{"compound": "Fr3KF4", "space_group": "Cmmm", "method": "r²SCAN", "number of electrons in occupied 3p states per K atom": 6.0, "K 3p-band center vs. VBM (occupied states) [eV]": -10.90, "number of electrons in occupied 2p states per F atom": 5.8, "F 2p-band center vs. VBM (occupied states) [eV]": -0.76}
{"compound": "CdMgS2", "space_group": "P1, triclinic", "method": "HSE", "calculated minimum direct band gap [eV]": 2.93, "calculated band gap including spin-orbit coupling [eV]": 2.92}
{"compound": "RuY6Te5", "space_group": "C2/m, monoclinic", "method": "r2SCAN+rVV10", "Y–Ru nearest-neighbor distance [Å]": 2.70, "Y–Te nearest-neighbor distance [Å]": 3.10}
{"compound": "Mg8PdSi2", "space_group": "C2/m", "method": "r²SCAN", "reflectivity (450 nm) [%]": 68, "reflectivity (550 nm) [%]": 61, "reflectivity (633 nm) [%]": 60, "reflectivity (650 nm) [%]": 60}
{"compound": "Ti7ZrN8", "space_group": "Fm-3m, cubic", "method": "r²SCAN", "EFG tensor eigenvalue Vzz for Zr [×10²¹ V/m²]": 0.00}
{"compound": "AgAl4Te7", "space_group": "Pmn21", "method": "r2SCAN+rVV10", "mean energy of the filled tellurium 5p states measured from the Fermi level [eV]": -2.37}
{"compound": "YSc2MgIn4", "space_group": "R-3m", "method": "r²SCAN", "number of electrons in occupied 5p states per In atom": 2.4, "mean energy of the filled indium 5p states measured from the Fermi level [eV]": -2.67}
{"compound": "Al4Pd4La3", "space_group": "Immm, orthorhombic", "method": "r²SCAN", "bare plasma frequency ωpl [eV]": 3.50, "vF,rms [×10⁵ m/s]": 4.73, "resistivity–mean free path product (ρλ) [×10⁻¹⁶ Ω m²]": 20.0, "min. plasma freq. [eV]": 3.24, "Drude plasma energy (maximum over directions) [eV]": 3.93, "ρλ along the most favorable axis [×10⁻¹⁶ Ω m²]": 16.4}